- trigonal Hf<sub>2</sub>SnS<sub>6</sub> in P-31m, 2D sheet, layer count 1: PET-OMat-S+D3(BJ) (machine-learned potential) formation energy per atom -1.18 eV per atom
- hexagonal BaAlGaO<sub>4</sub> in P6<sub>3</sub>: HSE06 formation energy per atom -2.73 eV per atom
- cubic Nb<sub>4</sub>InTe<sub>4</sub>Se<sub>4</sub> in F-43m: r²SCAN formation energy per atom -0.76 eV per atom
- hexagonal Ni<sub>3</sub>GeSi in P-6m2: vdW-DF (remark: doubtful: it includes the strain energy of another functional's geometry) formation energy per atom -0.18 eV per atom
- tetragonal Nb<sub>2</sub>IrSi<sub>2</sub> in P4/mbm: r²SCAN formation energy per atom -0.72 eV per atom
- LaRuCoB2 in I-4m2: BEEF-vdW (remark: doubtful: it includes the strain energy of another functional's geometry) formation energy per atom -0.44 eV per atom
- CuIn in P6/mmm: PBEsol formation energy per atom -0.02 eV per atom
- hexagonal YCo<sub>3</sub>Ir<sub>2</sub> in P6/mmm: PBEsol formation energy per atom -0.13 eV per atom
- cubic LiScAuAl in F-43m: LDA (remark: doubtful: it includes the strain energy of another functional's geometry) formation energy per atom -0.74 eV per atom
- cubic tin ditelluride in Pa-3: r²SCAN (remark: doubtful: it includes the strain energy of another functional's geometry) formation energy per atom -0.10 eV per atom
- CaScAu4 in P4/mmm: PBEsol formation energy per atom -0.71 eV per atom
- orthorhombic TaTeSe<sub>3</sub> in Ama2: PBEsol formation energy per atom -0.48 eV per atom
- W4ReMo3Sn4 in Amm2: PBEsol formation energy per atom 0.02 eV per atom
- monoclinic Ta<sub>2</sub>Pd<sub>4</sub>Ag<sub>3</sub> in C2/m: PBEsol formation energy per atom -0.19 eV per atom
- tetragonal TiRhCu<sub>2</sub> in I4/mmm: WC formation energy per atom -0.39 eV per atom
- Y6Ru5Ag in Immm: WC (remark: doubtful: it includes the strain energy of another functional's geometry) formation energy per atom -0.32 eV per atom
- trigonal La<sub>2</sub>AgIn<sub>3</sub> in P3m1: LDA (remark: doubtful: it includes the strain energy of another functional's geometry) formation energy per atom -0.53 eV per atom
- Ag2SnGeSi2P6 in P1: LDA (remark: doubtful: it includes the strain energy of another functional's geometry) formation energy per atom -0.04 eV per atom
- CaGa4O7 in C2/c: SOGGA11 (remark: doubtful: it includes the strain energy of another functional's geometry) formation energy per atom -1.74 eV per atom
- monoclinic InGa<sub>2</sub>S<sub>4</sub> in Pm: BEEF-vdW formation energy per atom -0.56 eV per atom
- orthorhombic Co<sub>2</sub>NiPd<sub>2</sub>Si<sub>10</sub> in Immm: PET-OMat-S (machine-learned potential) formation energy per atom -0.34 eV per atom
- monoclinic NbWMoSe<sub>6</sub> in Cm, 2D sheet, layer count 1: rVV10 formation energy per atom -0.51 eV per atom
- SrTaNO2 in Ima2: HSE06 formation energy per atom -2.53 eV per atom
- tetragonal Sc<sub>2</sub>CuGa<sub>2</sub> in P4/mbm: HSE06 (remark: doubtful: it includes the strain energy of another functional's geometry) formation energy per atom -0.56 eV per atom